crystal	symmetry	functional	volume per atom [Å³ per atom]
monoclinic V2SSeTe2	Cm, No. 8	rVV10	23